Simulation summary

Task: estimate the PET-OMat-S (machine-learned potential) result for tetragonal In5P4Sb (space group I-4) (constrained to the In5As4Sb lattice).
Answer: lowest zone-center optical phonon frequency (negative if imaginary) 61.37 cm⁻¹

Task: estimate the HSE06 result for tetragonal Nb2Fe (space group I4/mcm).
Answer: lowest zone-center optical phonon frequency (negative if imaginary) -34.13 cm⁻¹

Task: estimate the PET-OMat-S (machine-learned potential) result for tetragonal RhAg2Zn4 (space group I4/mmm).
Answer: lowest zone-center optical phonon frequency (negative if imaginary) 35.91 cm⁻¹

Task: estimate the MACE-MPA-0 (machine-learned potential) result for AgAuIn2 (space group P4/mmm) (at 10 GPa).
Answer: lowest zone-center optical phonon frequency (negative if imaginary) 65.93 cm⁻¹

Task: estimate the r2SCAN result for monoclinic AuAgIn4 (space group P2/m) (constrained to the AuAgSn4 lattice).
Answer: lowest zone-center optical phonon frequency (negative if imaginary) 45.05 cm⁻¹

Task: estimate the PBEsol result for cubic NaAg3ZrSe4 (space group P-43m) ((111) plane strained biaxially by +2%, remaining dimensions unchanged).
Answer: lowest zone-center optical phonon frequency (negative if imaginary) 41.95 cm⁻¹, average high-frequency dielectric constant 5.820 and n_avg (long-wavelength limit, mean over directions) 2.413

Task: estimate the PBEsol result for orthorhombic HfSnO4 (space group Cmmm) (3 GPa).
Answer: lowest zone-center optical phonon frequency (negative if imaginary) 108.5 cm⁻¹, average lattice thermal conductivity at 300 K 31.41 W/mK and mean κ_lat of the monoisotopic crystal at T = 300 K 31.99 W/mK

Q: What does PET-OMat-S (machine-learned potential) give for Rh4NiRuAl6 (space group I4/mmm)?
A: The lowest zone-center optical phonon frequency (negative if imaginary) is 114.6 cm⁻¹.

Task: estimate the MACE-MPA-0 (machine-learned potential) result for K3ScNb2O8 (space group P-3m1).
Answer: lowest zone-center optical phonon frequency (negative if imaginary) 31.74 cm⁻¹

Q: What does r2SCAN give for monoclinic La4Ga2Pb3Ge3 (space group C2)?
A: The lowest zone-center optical phonon frequency (negative if imaginary) is -28.68 cm⁻¹.

Q: What does PBEsol give for tetragonal BeTe (beryllium telluride) (space group P4_2/mnm) (uniaxially strained by +2% along [110], zero transverse strain)?
A: The lowest zone-center optical phonon frequency (negative if imaginary) is 27.44 cm⁻¹, the average high-frequency dielectric constant is 7.103 and the n_avg (long-wavelength limit, mean over directions) is 2.665.
When unstrained BeTe (F-43m) is measured, the refractive index is 2.65 (at 589 nm). When unstrained BeTe (zinc blende, F-43m) is measured, the electronic permittivity is 7 (298 K, infrared reflection).

Task: estimate the r2SCAN result for monoclinic KTl2TaO4 (space group Cm) (ε_biax = -1% in the (001) plane).
Answer: lowest zone-center optical phonon frequency (negative if imaginary) 24.12 cm⁻¹, average high-frequency dielectric constant 3.920 and n_avg (long-wavelength limit, mean over directions) 1.980

Q: What does r2SCAN give for tetragonal Sr2YAgF8 (space group I4/mmm)?
A: The lowest zone-center optical phonon frequency (negative if imaginary) is 73.82 cm⁻¹, the average high-frequency dielectric constant is 2.350, the n_avg (long-wavelength limit, mean over directions) is 1.533 and the n_e − n_o is -0.008.

Q: What does HSE06 give for orthorhombic Ag3Al (space group Imm2)?
A: The lowest zone-center optical phonon frequency (negative if imaginary) is 52.51 cm⁻¹.

Q: What does PET-OMat-S (machine-learned potential) give for monoclinic HfMoSn2S8 (space group C2/m)?
A: The lowest zone-center optical phonon frequency (negative if imaginary) is -25.90 cm⁻¹.

Task: estimate the PBEsol result for Ga4C3 (space group R-3m) (+1.6% biaxial strain in the (0001) plane, other dimensions held).
Answer: lowest zone-center optical phonon frequency (negative if imaginary) 91.91 cm⁻¹

Q: What does PBEsol give for cubic LiAsF6 (lithium hexafluoroarsenate(V)) (space group Fm-3m)?
A: The lowest zone-center optical phonon frequency (negative if imaginary) is -48.27 cm⁻¹.

Q: What does PET-MAD-S 1.6 (machine-learned potential) give for orthorhombic Ra2Zn4AsP3 (space group Amm2)?
A: The lowest zone-center optical phonon frequency (negative if imaginary) is 30.21 cm⁻¹.

Q: What does PBEsol give for trigonal HfTi2GeC4 (space group P3m1)?
A: The lowest zone-center optical phonon frequency (negative if imaginary) is 75.70 cm⁻¹.

Q: What does PET-MAD-S 1.6+D3(BJ) (machine-learned potential) give for rhombohedral InTe (indium(II) telluride) (space group R3m) (ε_biax = -3% in the (0001) plane)?
A: The lowest zone-center optical phonon frequency (negative if imaginary) is 32.96 cm⁻¹.

Task: estimate the PBEsol result for tetragonal SbSO (space group I4/mmm) (-2% uniaxial deformation along [110]).
Answer: lowest zone-center optical phonon frequency (negative if imaginary) 28.07 cm⁻¹

Q: What does PBEsol give for monoclinic NaYAs2O7 (space group C2) (+2% uniaxial deformation along [100])?
A: The lowest zone-center optical phonon frequency (negative if imaginary) is -33.09 cm⁻¹, the average high-frequency dielectric constant is 3.118 and the n_avg (long-wavelength limit, mean over directions) is 1.766.

Task: estimate the PBEsol result for orthorhombic Rb2Na2MgZn3As4 (space group Fmm2) (1.5 GPa).
Answer: lowest zone-center optical phonon frequency (negative if imaginary) 71.77 cm⁻¹

Q: What does PBEsol give for monoclinic ScVO4 (scandium orthovanadate) (space group P2/c) (3 GPa)?
A: The lowest zone-center optical phonon frequency (negative if imaginary) is 124.0 cm⁻¹, the average high-frequency dielectric constant is 6.768 and the n_avg (long-wavelength limit, mean over directions) is 2.601.

Task: estimate the PBEsol result for tetragonal Ga2AlP2As (space group I-4m2) (2 GPa).
Answer: lowest zone-center optical phonon frequency (negative if imaginary) 80.92 cm⁻¹, average lattice thermal conductivity at 300 K 29.64 W/mK, κ_L (⊥ c, 300 K) 32.45 W/mK and mean κ_lat of the monoisotopic crystal at T = 300 K 30.10 W/mK

Q: What does MACE-MPA-0 (machine-learned potential) give for orthorhombic Sr2Y2AgAuSe6 (space group Amm2)?
A: The lowest zone-center optical phonon frequency (negative if imaginary) is 25.04 cm⁻¹.

Task: estimate the PBEsol result for monoclinic ZnV2O6 (zinc metavanadate) (space group C2) (ε_biax = +1.5% in the (100) plane).
Answer: lowest zone-center optical phonon frequency (negative if imaginary) 60.92 cm⁻¹, average high-frequency dielectric constant 4.491 and n_avg (long-wavelength limit, mean over directions) 2.119

Q: What does vdW-DF3-opt1 give for orthorhombic H5NI2 (space group Imm2)?
A: The lowest zone-center optical phonon frequency (negative if imaginary) is 53.52 cm⁻¹.

Task: estimate the PET-MAD-S 1.6 (machine-learned potential) result for roquesite (copper indium disulfide) (ε_biax = +1% in the (001) plane).
Answer: lowest zone-center optical phonon frequency (negative if imaginary) 63.92 cm⁻¹

Task: estimate the PBEsol result for trigonal Hg2Mg4SeTe5 (space group P3m1) (+0.8% uniaxial deformation along [11-20]).
Answer: lowest zone-center optical phonon frequency (negative if imaginary) 15.14 cm⁻¹

Task: estimate the r²SCAN+D3(BJ) result for hexagonal InAl3Se4 (space group P6_3mc).
Answer: lowest zone-center optical phonon frequency (negative if imaginary) 12.22 cm⁻¹

Task: estimate the PET-MAD-S 1.6 (machine-learned potential) result for tetragonal CaMgAu2 (space group P4/mmm) (strained +1.2% in shear between [100] and [001]).
Answer: lowest zone-center optical phonon frequency (negative if imaginary) 56.00 cm⁻¹